DFT results

Formula & Symmetry & Case & Functional & Remark & Result \\
\hline
ordered Hg0.5Cd0.5S & P6_3mc & - & GGA-PBEsol & - & lattice constant a 4.148 Å; lattice constant c 13.51 Å; density 6.221 g/cm³; mean distance to the nearest neighbour 2.534 Å; shortest distance between two atoms 2.529 Å \\
B2 CoFe(110) surface & Pm-3m & film thickness 11.9 Å & vdW-DF & - & net moment 2.28 μB/atom \\
H4MnO2Cl2 & C2/m & - & GGA-PBE & - & mean distance from Cl to its 2 nearest neighbours 2.224 Å \\
β-zirconium nitride iodide & - & neutral point defect V_{N}, 24-atom host supercell & LDA & doubtful & net spin moment of the cell 0.002 μB; largest spin moment on one atom 0.000 μB \\
Y2TaSbO8 & P2 & - & PW91 & - & calculated band gap 2.74 eV \\
pyrite-type silicon diphosphide(001) surface & - & film thickness 8.5 Å & r²SCAN & doubtful: it includes the strain energy of another functional's geometry & surface energy 0.61 J/m2 \\
ordered FeS0.5Se0.5 & P4mm & - & MACE-MPA-0 (machine-learned potential) & doubtful: it includes the strain energy of another functional's geometry & energy of formation -0.40 eV/atom \\
Fe5Co2Ni3 & P2/m & - & PET-OMat-S (machine-learned potential) & - & lowest optical phonon at the zone centre (negative if imaginary) 70.16 cm⁻¹ \\
Mo2WSeS5 & - & 2D form & HSE06 & doubtful: it includes the strain energy of another functional's geometry & energy of mixing from Mo3SeS5 and W3SeS5 as such sheets -2.106 meV/atom \\
wurtzite AlP & P63mc & (11-20) surface, 3.9 Å film & GGA-PBEsol & - & electron affinity 3.86 eV \\
ordered W0.25Mo0.75(010) surface & Cmmm & film thickness 4.5 Å & PW91 & doubtful & density of states within about 0.2 eV of the Fermi level 1.147 states/eV per atom \\
ScHfSi(11-20) surface & P6_3/mmc & film thickness 4.7 Å & GGA-PBEsol & - & work function 3.29 eV \\